MgBr2/arsenene bilayer / HSE06 with r²SCAN's spin-orbit shift / calculated bandgap of arsenene: 2.12 eV / calculated bandgap of MgBr2: 5.90 eV
MoSeTe/PtSeTe bilayer / HSE06 with r²SCAN's spin-orbit shift / calculated bandgap of PtSeTe: 1.13 eV / calculated bandgap of MoSeTe: 1.59 eV
GaS/SnS2 bilayer / HSE06 with r²SCAN's spin-orbit shift / calculated bandgap of SnS2: 2.46 eV / calculated bandgap of GaS: 3.30 eV
GaS on TiNBr / HSE06 with r²SCAN's spin-orbit shift / calculated bandgap of TiNBr: 1.60 eV / calculated bandgap of GaS: 3.30 eV
BiTeI/W0.25Mo0.75Se2 bilayer / HSE06 with r²SCAN's spin-orbit shift / calculated bandgap of W0.25Mo0.75Se2: 1.78 eV / calculated bandgap of BiTeI: 1.17 eV
WSeS/SnSe2 bilayer / HSE06 with r²SCAN's spin-orbit shift / calculated bandgap of SnSe2: 1.45 eV / calculated bandgap of WSeS: 1.90 eV
TeO2/InSe bilayer / HSE06 with r²SCAN's spin-orbit shift / calculated bandgap of InSe: 2.39 eV / calculated bandgap of TeO2: 3.67 eV
WSi2N4/WSe2 bilayer / HSE06 with r²SCAN's spin-orbit shift / calculated bandgap of WSe2: 1.72 eV / calculated bandgap of WSi2N4: 2.73 eV